DFT results

| formula | space group | system | theory | remark | log10 of the solubility in P atoms per host atom (100 °C) | log10 of the solubility in P atoms per host atom (400 °C) | log10 of the solubility in P atoms per host atom (800 °C) |
|---|---|---|---|---|---|---|---|
| cubic AlCo | Pm-3m | point defect P_{i}, P2 partial pressure of 1 bar, provided no compound precipitates | RPBE on rescaled r2SCAN geometries | not checked against measurements; run without spin, though r2SCAN would give the crystal moments; the small cell strains the interstitial, raising its energy | -66.3 | -38.6 | -25.7 |
| AuAl2 | Fm-3m | interstitial P, P takes a site of Au and pushes that atom out, under 1 bar each of PH3 and H2, if no compound forms | PBEsol on rescaled r2SCAN geometries | not checked against measurements; the lowest interstitial has a host atom off its site, which may take a high barrier to reach; in the undisturbed crystal it would dissolve less, bind to vacancies more strongly and perhaps move faster | -17.6 | -9.0 | -4.9 |
| TiAlN2 | I41/amd | interstitial P, P takes a site of N and pushes that atom out, under 1 bar each of PH3 and H2, if no compound forms | r2SCAN+rVV10 on rescaled r2SCAN geometries | not checked against measurements; the small cell strains the interstitial, raising its energy | -101.0 | -55.8 | -34.7 |
| tetragonal O2Ru | P42/mnm | point defect P_{i}, p(PH3) = p(H2) = 1 bar, assuming no compound formation | DFT-r2SCAN | not checked against measurements; run without spin, though r2SCAN would give the crystal moments; beyond the dilute limit, so only a formal value | 2.5 | 1.4 | 1.1 |
| TiC | Fm-3m | interstitial P, P takes a site of C and pushes that atom out, under 1 bar each of PH3 and H2, if no compound forms | RPBE on rescaled r2SCAN geometries | not checked against measurements; the lowest interstitial has a host atom off its site, which may take a high barrier to reach; in the undisturbed crystal it would dissolve less, bind to vacancies more strongly and perhaps move faster | -52.0 | -28.2 | -17.0 |
| cubic W | Pm-3n | point defect P_{i}, P2 partial pressure of 1 bar, provided no compound precipitates | RPBE on rescaled r2SCAN geometries | not checked against measurements | -46.7 | -28.2 | -19.5 |